Calculated properties

At the DFT-r2SCAN level, a neutral Zr-on-Pt antisite in Zr6PtPd (#200) (32 atoms/cell) shows a N(E) within ~0.4 eV of E_F of 1.129 states/eV per atom.
At the r2SCAN+SOC level, Sr2PtAuAl12 (#139) shows a N(E) within ~0.4 eV of E_F of 0.231 states/eV per atom.
According to DFT-PBEsol, a Sc-on-Hf substitution in Cu2HfP2 (#164) (1-in-6 replacement) has a N(E) within ~0.4 eV of E_F of 0.147 states/eV per atom.
At the OFR2 level, Sc2Pd5Al (#55) shows a N(E) within ~0.4 eV of E_F of 0.522 states/eV per atom.
According to OFR2, Ba5Ga5Sn (#187) has a N(E) within ~0.4 eV of E_F of 0.408 states/eV per atom.
According to BEEF-vdW, a Pd-on-Pt substitution (next to 6 Te) in mitrofanovite Pt3Te4 (#166) (8.33% Pd-doped) has a N(E) within ~0.4 eV of E_F of 0.353 states/eV per atom.
At the v2-sregTM level, a neutral missing Pd atom (site 4 of 5) in Mg3Pd12Ga (#123) (32 atoms/cell) shows a N(E) within ~0.4 eV of E_F of 0.790 states/eV per atom.
At the DFT-PBEsol level, Co4PtNi8 (C2/m) shows a N(E) within ~0.4 eV of E_F of 1.270 states/eV per atom, a spin polarization P close to the Fermi level of -63.40 %, a Hill shear modulus of 111.7 GPa, a Young's modulus (Voigt–Reuss–Hill average) of 289.6 GPa, a highest spin magnetic moment among all atomic sites of 1.752 Bohr magnetons and a Poisson's ratio (Voigt–Reuss–Hill average) of 0.296.